Calculated properties

According to r2SCAN+rVV10, polar orthorhombic (Pca21) ZrO2 with Gd on 6.25% of the cation sites and compensating vacancies on 1.56% of the O sites (clamped to the polar phase's (111) plane at -1% biaxial strain, in its own lowest orientation, one quasi-random Zr30Gd2O63 cell) has an effective coordination number of Gd of 7.0, a mean Gd bond length of 2.321 Å, an effective coordination number of Zr of 6.6, a mean Zr bond length of 2.138 Å, an effective coordination number of O of 3.4 and a mean O bond length of 2.143 Å.